First-principles data

Calculations on monoclinic K2In2SnO6 [#12] with AMSET (r²SCAN's bands fitted to HSE06's, with spin-orbit coupling) yield a μ_h (AMSET, 300 K) of 3 cm² V⁻¹ s⁻¹, a p-type Seebeck coefficient S (10¹⁹ cm⁻³, 300 K, AMSET) of 496 uV/K, an AMSET-predicted p-type electrical conductivity at a carrier density of 10¹⁹ cm⁻³ and T = 300 K of 3 S/cm, a hole drift mobility along the second-best axis at room temperature from AMSET of 2 cm² V⁻¹ s⁻¹, an AMSET carrier mobility at a p-type doping level of 10¹⁹ cm⁻³ and T = 300 K of 2 cm² V⁻¹ s⁻¹ and an intrinsic hole–polar-phonon scattering rate at room temperature of 176.6 per ps.

With r²SCAN+rVV10, we obtain for triclinic TlTaI2Cl6 [#2] a mean atomic volume of 30.1 Å3/atom.

With r²SCAN, we obtain for orthorhombic calcium tellurate [#60] a magnetic moment of 0.00 μB/atom.

Calculations on Lu2WO3F6 [P3c1] with HSE yield a calculated minimum direct band gap of 5.78 eV.

Calculations on Mg3Ni20P6 [Fm-3m] with r²SCAN yield a density ρ of 7.15 g/cm^3, an energy relative to competing phases of -55 meV per atom, an E_coh of 4.56 eV per atom and a N(E_F) of 0.17 per eV per atom.

Calculations on monoclinic CsSb4F13 [#5] with r²SCAN yield a calculated minimum direct band gap of 5.46 eV.

With r²SCAN+rVV10, we obtain for orthorhombic LiLaSnS4 [#40] a formation energy per atom of -1.46 eV per atom.

With HSE, we obtain for orthorhombic aluminium tantalate [#65] a calculated minimum direct band gap of 3.49 eV.